| Formula | Space group | Case | Method | Remark | Result |
|---|---|---|---|---|---|
| bare m-ZrO2(-111) | - | band of the umbrella of CH3 bonded to N (mixed with the antisymmetric deformation of CH3 bonded to N; antisymmetric deformation of CH3 bonded to Si; 2 modes per cell) at the reacting site after the step SiMe3(NMe2) → SiMe3* + NMe2*, 1.3 nm² cell | rev-vdW-DF2 | such values missed their lab check in r2SCAN+rVV10; the product may have lower forms | intensity-weighted average harmonic wavenumber 1394 cm-1 |
| bare monoclinic HfO2(-111) | - | C atom (bonded to H, O and 2 C) of intact adsorbed AlMe2(OiPr), coverage 0.76 per nm² | r2SCAN ΔSCF on r2SCAN+rVV10 geometries | its lab check passed, but had no case like this | binding energy E_b of the carbon 1s level with respect to the vacuum level of the surface without adsorbates (calibrated to one measured line) 291.83 eV |
| *SiHF → *SiF + *H on Mo5Si3(110) (Si-terminated) | - | - | RPBE//rev-vdW-DF2 | the barrier may be too low, as DFT didn't follow the whole path | forward barrier E_a,fwd, referenced to the adsorbed reactant 0.49 eV |
| Mo(PF3)6 on the (110) surface of molybdenum | - | - | detailed balance with unit sticking on r2SCAN+rVV10//rev-vdW-DF2 | the same calculation in rev-vdW-DF2 missed its lab check on binding energies | log10 of the thermal desorption rate constant k_des in s⁻¹ at 200 °C 11.4; log10 of the thermal desorption rate constant k_des in s⁻¹ at 300 °C 12.4; log10 of the thermal desorption rate constant k_des in s⁻¹ at 400 °C 13.1 |
| wurtzite GaN with Be on 4.17% of the cation sites and Sn on 4.17% of the cation sites | - | stress-free, one quasi-random Ga44Be2Sn2N48 cell, lowest unconstrained path found for polarization reversal in 48 formula units | r2SCAN | not checked against measurements | energy barrier for polarization reversal 109.5 meV per formula unit |
| β-Si3N4 | P6_3/m | silicon-on-nitrogen antisite defect neighboring a silicon-on-nitrogen antisite defect (SiN–SiN), in its lowest form at each charge | r2SCAN | not checked against measurements | trace of the relaxation volume tensor for q = -2, E_F at the VBM 22.8 Å³; V_rel (q = -2, E_F = CBM) 18.2 Å³; dE_f/dε_∥ ((001) biaxial strain, tension positive, charge state -2, E_F = E_VBM) -504 meV/%; lowest slope of formation energy vs. tensile strain among defect orientations, uniaxial stress along [100], charge -2, Fermi level at the valence band maximum -392 meV/%; upper limit over orientations of the formation energy vs. tensile strain slope, uniaxial stress along [100], charge -2, Fermi energy at the valence band edge 176 meV/% |
| c-BAs | - | silicon interstitial (Si_i), in the lowest form on its migration path | PBEsol | a rival form or path lies close; not checked against measurements | defect relaxation volume for q = 0 26.7 Å³ |
| otherwise Cl-covered Si(001)-2×1 with rebonded SB steps | - | reaction Br* + H* → HBr(g) (recombinative desorption) at two neighbouring rebonded atoms at a step's foot (Ge-Br and Ge-H), 4.73 nm² cell | HSE06-D3(BJ)//r2SCAN+rVV10 | not checked against measurements | reaction energy including product desorption 2.56 eV |